Computed values

orthorhombic BiRhSe (space group Pbca) was studied in r²SCAN+rVV10, where its atomic volume equals 21.4 Å3/atom.
Within DFT-r2SCAN, orthorhombic CaMg₅Au (space group Cmcm) is found to have an atomic volume of 23.3 Å3/atom.